Simulation summary

Crystal & Symmetry & Functional & Tungsten electric field gradient (V$_{zz}$) [×10²¹ V/m²] & η of the EFG at W \\
\hline
V-W-Fe compound V$_{3}$WFe$_{2}$ & Cmmm, orthorhombic & r2SCAN & 5.74 & 0.18 \\